DFT results

According to r²SCAN, SnSiP3 (Pnma, No. 62) (remark: without LO-TO splitting) has a highest zone-center phonon of 483 cm-1. At the r²SCAN level, SrCuP (P63/mmc, No. 194) (remark: without LO-TO splitting) shows a highest zone-center phonon of 263 cm-1. At the r2SCAN+rVV10 level, C2H8ONI (P-1, No. 2) (remark: without LO-TO splitting) shows a highest zone-center phonon of 3482 cm-1. According to r2SCAN+rVV10, BaTb2S4 (Pnma) (remark: without LO-TO splitting) has a highest zone-center phonon of 330 cm-1. At the r²SCAN level, α-Na2Si2O5 (remark: without LO-TO splitting) shows a highest zone-center phonon of 1245 cm-1. According to r2SCAN+U, TaNbV2O6 (R3, No. 146) (remark: without LO-TO splitting) has a highest zone-center phonon of 659 cm-1. At the r²SCAN level, Ti2ZnN (P63/mmc) (remark: without LO-TO splitting) shows a highest zone-center phonon of 612 cm-1. According to r²SCAN, Ga3BN4 (Cm, No. 8) (remark: has imaginary modes; without LO-TO splitting) has a highest zone-center phonon of 825 cm-1. At the r²SCAN level, Sr2Ti3O8 (C2/m, No. 12) (remark: without LO-TO splitting) shows a highest zone-center phonon of 694 cm-1. According to r²SCAN, Sr2Ca(AsO4)2 (R-3m, No. 166) (remark: has imaginary modes; without LO-TO splitting) has a highest zone-center phonon of 920 cm-1. At the r²SCAN level, Pb2SiS4 (P21/c) (remark: without LO-TO splitting) shows a highest zone-center phonon of 536 cm-1. According to r²SCAN, Lu2Ti4O11 (C2/c, No. 15) (remark: without LO-TO splitting) has a highest zone-center phonon of 786 cm-1. According to r²SCAN, BaCu2S2 (Pnma, No. 62) (remark: without LO-TO splitting) has a highest zone-center phonon of 295 cm-1. According to r²SCAN, Be2SnGeP4 (I-4, No. 82) (remark: without LO-TO splitting) has a highest zone-center phonon of 594 cm-1. According to r2SCAN+U, Mg2NbMoO6 (R3, No. 146) (remark: without LO-TO splitting) has a highest zone-center phonon of 753 cm-1. According to r2SCAN+rVV10, RbLaSe2 (R-3m) (remark: without LO-TO splitting) has a highest zone-center phonon of 167 cm-1. According to r²SCAN, Bi3(Se2O5)(SeO3)3F (P21, No. 4) (remark: without LO-TO splitting) has a highest zone-center phonon of 863 cm-1. According to r2SCAN+U, DyCrO3 (Pnma, No. 62) (remark: without LO-TO splitting) has a highest zone-center phonon of 708 cm-1. According to r2SCAN+rVV10, NbOF3 (Aem2, No. 39) (remark: without LO-TO splitting) has a highest zone-center phonon of 960 cm-1. At the r²SCAN level, SnP3O9 (P312, No. 149) (remark: without LO-TO splitting) shows a highest zone-center phonon of 1356 cm-1. At the r²SCAN level, TlY(SO4)2 (P-3m1, No. 164) (remark: has imaginary modes; without LO-TO splitting) shows a highest zone-center phonon of 1281 cm-1. At the r2SCAN+rVV10 level, C4H9CuNO3 (P21/c, No. 14) (remark: without LO-TO splitting) shows a highest zone-center phonon of 3410 cm-1. According to r²SCAN, PtIn6Ga2O8 (Fm-3m, No. 225) (remark: without LO-TO splitting) has a highest zone-center phonon of 626 cm-1. At the r2SCAN+rVV10 level, Zn(BF4)2 (C2/m) (remark: without LO-TO splitting) shows a highest zone-center phonon of 1238 cm-1.